low-density amorphous InGaZnO₄ (4.75 g/cm³), Ga atom (neighbours O at 1.79, 1.85 and 1.93 Å; nearest metal Zn at 2.92 Å; 1.85 Å from the defect) with the most spin in its sphere at an O vacancy (charge +1; the missing O was bonded to 1 In and 2 Ga; nearest metals Ga at 1.9 Å, In at 2.2 Å, Ga at 2.6 Å, Zn at 3.2 Å and Zn at 3.3 Å) / HSE06 on r2SCAN geometries (remark: a learned potential made the glass; this form is never the stable one in HSE06) / net s spin on the atom (in its PAW sphere): 0.060 electrons / net p spin on the atom (in its PAW sphere): 0.073 electrons / net d spin on the atom (in its PAW sphere): 0.015 electrons